Calculated properties

Formula	Space group	Case	Method	Remark	Result
ScSeCl	Pmmn	2D form, 3L	rVV10	-	conduction band minimum below the vacuum level 4.86 eV
Ba4HfO6	R-3c	Sb substituting for Hf, substituted fraction x = 1/4	r2SCAN	-	total magnetization of the cell 1 μ_B; highest spin magnetic moment among all atomic sites 0.187 μ_B
ScPtZn	P31m	neutral Zn vacancy, 27-atom cell	r2SCAN+D3(BJ)	-	density of electronic states g(E) within roughly 0.4 eV on either side of the Fermi level 0.622 states/eV per atom
(100)-oriented HfTi2N2 surface	Immm	d_slab = 7.7 Å	HSE06	-	electron work function 3.24 eV
CdPb3Ta4O14	R-3m	-	MACE-MPA-0+D3(BJ) (machine-learned potential)	-	volume 13.8 Å^3/atom
(100)-oriented CaMgCu surface	Pbcm	d_slab = 17.1 Å	HSE06	-	density of electronic states g(E) within roughly 0.2 eV on either side of the Fermi level 0.488 states/eV per atom
CaY2Te3	P-3m1	-	PBEsol	-	volume 29.0 Å^3/atom
Co2PtNi3Al6	-	(100) thin film, thickness ≈ 12 Å, indexed as {102} in the underlying tetragonal cell, Cu substituted for the outermost Co	HSE06	doubtful	electron work function 4.70 eV
(11-20)-oriented CsCaSbCl6 surface	P312	d_slab = 3.5 Å	optPBE-vdW	-	ionization potential 6.79 eV
Ba2SrGa	P4/mmm	-	PBEsol	-	density of electronic states g(E) within roughly 0.2 eV on either side of the Fermi level 0.876 states/eV per atom; mean Fermi speed 3.156 10⁵ m/s; Hill shear modulus 11.16 GPa; isotropic Young's modulus in the Voigt–Reuss–Hill (VRH) scheme 27.06 GPa; elastic stiffness coefficient c11 35.67 GPa; elastic stiffness coefficient c12 7.44 GPa
Ta3MoRh2Co2	Fmm2	-	GAM	-	calculated band gap E_g 0.00 eV
WMo3P6As2	Cm	Sn substituting for P (site 2 of 6), 1 in 18	r2SCAN	-	a-axis lattice constant 11.43 Å; b-axis lattice constant 3.206 Å; length of lattice vector c 10.21 Å; average bond length at the dopant site (5 nearest neighbors) 2.638 Å; per-atom volume change ΔV/V_0 1.804 %